Within PBEsol, MgCuBe₄ (No. 216) is found to have a shear modulus of 101 GPa and a Young's modulus of 232 GPa. β-ZrSi was studied in r²SCAN, where its shear modulus equals 98 GPa and its Young's modulus equals 242 GPa.